Computed values

Within GGA-PBEsol, a substitutional N impurity at the O site (site 1 of 6) in monoclinic La3LuO6 [Pm] (1 of 18 replaced) (remark: doubtful: it relaxed to a cell whose proportions differ from the given one's by over 8%) is found to have a calculated largest energy gap near the Fermi level of 2.590 eV and a calculated ε(lowest unoccupied) − ε(highest occupied) of 0.384 eV. A substitutional Se impurity at the Si site in monoclinic CN4Si2 [Pc] (1 of 8 replaced) was studied in HSE06 hybrid DFT (remark: doubtful: the cell isn't fully relaxed), where its calculated largest energy gap near the Fermi level equals 3.918 eV and its calculated ε(lowest unoccupied) − ε(highest occupied) equals 3.918 eV. rhombohedral Cd3MgSeTe3 [R3m] was studied in HSE06 hybrid DFT, where its calculated largest energy gap near the Fermi level equals 1.629 eV and its calculated ε(lowest unoccupied) − ε(highest occupied) equals 1.629 eV. Within HSE06 hybrid DFT, neutral interstitial Ne in orthorhombic In2STe2 [Fdd2] (supercell size: 30 atoms) is found to have a calculated largest energy gap near the Fermi level of 1.861 eV and a calculated ε(lowest unoccupied) − ε(highest occupied) of 1.861 eV. Within HSE06 hybrid DFT, a substitutional Mg impurity at the Na site (site 1 of 2) in rhombohedral Cl6KNa2Sb [R3] (1 of 8 replaced) is found to have a calculated largest energy gap near the Fermi level of 3.592 eV, a calculated ε(lowest unoccupied) − ε(highest occupied) of 0.000 eV, a M_tot per cell of 1 Bohr magnetons and a largest local spin magnetic moment μ_spin of 0.131 Bohr magnetons. Experimentally, Cu2ZnSiSe4 (wurtz-stannite, Pmn21) has a band gap of 2.2 eV (300 K, indirect). Cu2ZnSiSe4 [I-42m] was studied in HSE06 hybrid DFT, where its calculated largest energy gap near the Fermi level equals 1.595 eV and its calculated ε(lowest unoccupied) − ε(highest occupied) equals 1.595 eV. A substitutional As impurity at the Se site (site 2 of 2) in orthorhombic Cd2Hg3S3Se2 [Imm2] (1 of 6 replaced) was studied in HSE06 hybrid DFT, where its calculated largest energy gap near the Fermi level equals 0.474 eV and its calculated ε(lowest unoccupied) − ε(highest occupied) equals 0.000 eV. Within GGA-PBEsol, a substitutional Se impurity at the O site in rhombohedral B2MnO6Sr [R-3] (1 of 24 replaced) is found to have a calculated largest energy gap near the Fermi level of 1.256 eV and a calculated ε(lowest unoccupied) − ε(highest occupied) of 1.256 eV. Within HSE06 hybrid DFT, Co substituting for Mn in FrRbMnF5 [Pmmm] (1 in 4) is found to have a calculated largest energy gap near the Fermi level of 2.825 eV, a calculated ε(lowest unoccupied) − ε(highest occupied) of 2.825 eV, a M_tot per cell of 0.000 Bohr magnetons and a largest local spin magnetic moment μ_spin of 3.467 Bohr magnetons. cubic LiLuNiSn [F-43m] was studied in r2SCAN meta-GGA, where its calculated largest energy gap near the Fermi level equals 0.485 eV and its calculated ε(lowest unoccupied) − ε(highest occupied) equals 0.485 eV. Zn substituting for Ga (site 3 of 3) in InGa5As6 [P-4m2] (1 in 20) was studied in HLE16, where its calculated largest energy gap near the Fermi level equals 0.469 eV and its calculated ε(lowest unoccupied) − ε(highest occupied) equals 0.000 eV. Bi substituting for Hg (site 1 of 2) in AgHg2BSe4 [I-4] (1 in 8) was studied in HSE06 hybrid DFT, where its calculated largest energy gap near the Fermi level equals 0.611 eV and its calculated ε(lowest unoccupied) − ε(highest occupied) equals 0.000 eV. Within GGA-PBEsol, a neutral vacant O site in cubic K2N6NiO12Pb [Fm-3] (supercell size: 44 atoms) (remark: doubtful) is found to have a calculated largest energy gap near the Fermi level of 0.452 eV. A substitutional Zr impurity at the Mg site in rhombohedral CMgN2 [R-3m] (1 of 16 replaced) was studied in HSE06 hybrid DFT, where its calculated largest energy gap near the Fermi level equals 3.466 eV, its calculated ε(lowest unoccupied) − ε(highest occupied) equals 1.496 eV, its M_tot per cell equals 2 Bohr magnetons and its largest local spin magnetic moment μ_spin equals 1.127 Bohr magnetons. Within GGA-PBEsol, orthorhombic Mg2Pb4S5Se [Pmm2] is found to have a calculated largest energy gap near the Fermi level of 0.513 eV and a calculated ε(lowest unoccupied) − ε(highest occupied) of 0.513 eV. orthorhombic CGe5Si6 [C222] was studied in MS-PBEl, where its calculated largest energy gap near the Fermi level equals 0.324 eV and its calculated ε(lowest unoccupied) − ε(highest occupied) equals 0.324 eV. A substitutional N impurity at the O site in rhombohedral Cs3F3O3Te [R3] (1 of 9 replaced) was studied in HSE06 hybrid DFT, where its calculated largest energy gap near the Fermi level equals 2.507 eV, its calculated ε(lowest unoccupied) − ε(highest occupied) equals 2.507 eV, its M_tot per cell equals 1 Bohr magnetons and its largest local spin magnetic moment μ_spin equals 0.716 Bohr magnetons. Within DFT-LDA, Sn2HfSiO6 [R3] is found to have a calculated largest energy gap near the Fermi level of 2.154 eV and a calculated ε(lowest unoccupied) − ε(highest occupied) of 2.154 eV. When Ga0.6Al0.4As (alloy, F-43m) is measured, the band gap is 1.92 eV (film, 296 K, band-edge photoluminescence peak energy, composition by AES). Within MS2, a substitutional Sn impurity at the As site (site 1 of 5) in monoclinic ordered Ga0.6Al0.4As [Cm] (1 of 15 replaced) is found to have a calculated largest energy gap near the Fermi level of 0.586 eV and a calculated ε(lowest unoccupied) − ε(highest occupied) of 0.000 eV. A neutral vacant S site (site 3 of 6) in trigonal CdMgS6Zn4 [P3m1] (supercell size: 36 atoms) was studied in DD-r2SCANH, where its calculated largest energy gap near the Fermi level equals 3.069 eV and its calculated ε(lowest unoccupied) − ε(highest occupied) equals 3.069 eV. The neutral Cl self-interstitial in tetragonal AlClH4Na2O4 [P4/nmm] (supercell size: 48 atoms) was studied in r2SCAN meta-GGA, where its calculated largest energy gap near the Fermi level equals 3.134 eV and its calculated ε(lowest unoccupied) − ε(highest occupied) equals 1.257 eV. A neutral vacant Te site (next to 1 In) in triclinic BiInTe3 [P-1] (supercell size: 30 atoms) was studied in MS1, where its calculated largest energy gap near the Fermi level equals 0.698 eV and its calculated ε(lowest unoccupied) − ε(highest occupied) equals 0.698 eV. Within HSE06 hybrid DFT, H substituting for O (site 1 of 2) in ScAlO3 perovskite [Pnma] (1 in 24) is found to have a calculated largest energy gap near the Fermi level of 5.325 eV, a calculated ε(lowest unoccupied) − ε(highest occupied) of 1.051 eV, a M_tot per cell of 1 Bohr magnetons and a largest local spin magnetic moment μ_spin of 0.477 Bohr magnetons. When undoped As2SiZn (chalcopyrite, I-42d) is measured, the band gap is 1.7 eV (300 K, direct). A substitutional Te impurity at the Si site in chalcopyrite As2SiZn (1 of 10 replaced) was studied in HSE06 hybrid DFT, where its calculated largest energy gap near the Fermi level equals 0.763 eV and its calculated ε(lowest unoccupied) − ε(highest occupied) equals 0.763 eV. Within r2SCAN+rVV10, a substitutional S impurity at the Cl site (next to 3 K, 1 Rb and 2 Tl) in monoclinic Cl4K2RbTl [P2/m] (1 of 16 replaced) is found to have a calculated largest energy gap near the Fermi level of 3.183 eV and a calculated ε(lowest unoccupied) − ε(highest occupied) of 0.531 eV. Within B3LYP, GdVO4 [I41/amd] is found to have a calculated largest energy gap near the Fermi level of 4.761 eV, a calculated ε(lowest unoccupied) − ε(highest occupied) of 4.761 eV and a largest local spin magnetic moment μ_spin of 6.942 Bohr magnetons. A substitutional Ge impurity at the P site (next to 1 Ga and 3 In) in triclinic As3GaIn4P2 [P1] (1 of 6 replaced) was studied in HSE06 hybrid DFT, where its calculated largest energy gap near the Fermi level equals 0.559 eV and its calculated ε(lowest unoccupied) − ε(highest occupied) equals 0.000 eV. Within HSE06 hybrid DFT, a sheet of CuC4N2H4Cl2 is found to have a calculated largest energy gap near the Fermi level of 3.094 eV, a calculated ε(lowest unoccupied) − ε(highest occupied) of 3.094 eV and a largest local spin magnetic moment μ_spin of 0.687 Bohr magnetons. Neutral interstitial F in monoclinic Bi2MnNiO6 [P21/c] (supercell size: 40 atoms) was studied in r2SCAN+rVV10, where its calculated largest energy gap near the Fermi level equals 1.095 eV and its calculated ε(lowest unoccupied) − ε(highest occupied) equals 0.066 eV. rhombohedral O6Pb2TiZr [R3m] was studied in GGA-PBEsol, where its calculated largest energy gap near the Fermi level equals 2.575 eV and its calculated ε(lowest unoccupied) − ε(highest occupied) equals 2.575 eV. Within r2SCAN meta-GGA, tetragonal AuC2K [P4/mmm] is found to have a calculated largest energy gap near the Fermi level of 2.036 eV and a calculated ε(lowest unoccupied) − ε(highest occupied) of 2.036 eV. Within GW (G₀W₀@r2SCAN), a neutral Br vacancy (site 2 of 2) in Cs2AsBr5 [I4mm] (32-atom cell) is found to have a calculated largest energy gap near the Fermi level of 3.292 eV and a calculated ε(lowest unoccupied) − ε(highest occupied) of 3.292 eV.